Calculated properties

RPBE run on interfacial-region C adatom dangling bond, hollow site, 3 × Si back bonds, SiO₂ on polar 4H-SiC, model 3, 0.5 Å into the amorphous SiO2 from interface 1, the Si face, (0001), of 4H-SiC against SiO2, total charge 0, reaction: C• + H2 → C-H + H (remark: one path at one site in one model; the reactants have a lower arrangement; the same calculation in HSE06 missed its lab check) finished: relative energy of the initial state (zero: separated neutral dangling bond and H₂ gas molecule) = 0.74 eV